Computed values

PtIn5 in P21/m, (100) surface, 4.2 Å film / HSE06 hybrid DFT / computed band gap: 0.0 eV
Zr<sub>3</sub>Hf<sub>3</sub>Ge<sub>2</sub>P in P-62m / LAK / density of states within about 0.4 eV of the Fermi level: 0.319 states/eV per atom
Ca<sub>2</sub>PbI<sub>6</sub> in P-31m, neutral oxygen interstitial, 27-atom cell, from the pure elements / r2SCAN+rVV10 / formation energy: -0.4 eV
CePtIn in P-62m / MACE-MPA-0 (machine-learned potential) / volume: 23 Å³/atom
Y<sub>2</sub>FeGa<sub>6</sub> in Fm-3m / r2SCAN meta-GGA / volume: 18 Å³/atom
(11-20)-oriented CrTiHfN<sub>3</sub> surface in P3m1, 4.6 Å film / HSE03 (remark: not the ground state; doubtful: the cells may be in different spin or electronic states, so their differences needn't come from the stated change) / net magnetic moment: 0.7 μB/atom
Cs<sub>2</sub>TaBr<sub>2</sub>I<sub>4</sub> in C2/m / r2SCAN meta-GGA / density of states within about 0.2 eV of the Fermi level: 0.897 states/eV per atom
NbC2 in P63/mmc / DFT (PBEsol) / formation energy: 0.7 eV/atom